## ordered Ga0.5Al0.5N [P3m1, #156], under biaxial strain of +3% in the (0001) plane, other dimensions fixed
DFT (PBEsol) results
static relative permittivity: 10.4

## TaMo3S5Se3 [P3m1, #156], (0001) in-plane biaxial strain of +3%
r2SCAN+D3(BJ) results
remark: doubtful
largest single-site spin moment (m_max): 0.459 μB

## rock-salt germanium carbide [Fm-3m, #225], (001) in-plane biaxial strain of +3%
LAK results
calculated band gap: 0.00 eV

## Ir3Al4 [C2/m]
DFT (PBE) results
V/N: 17.4 Å^3/atom